SrMg3C8 [Cm] | r²SCAN (remark: doubtful: the cell and its end members may not have kept one structure) | alloy formation enthalpy from the C2/m parent compounds MgC$_2$ and SrC$_2$: 69.01 meV per atom
SrMgC$_4$ [C2/m, monoclinic] | LDA (remark: doubtful: it includes the strain energy of another functional's geometry) | alloy formation enthalpy from the C2/m parent compounds MgC$_2$ and SrC$_2$: -2.119 meV per atom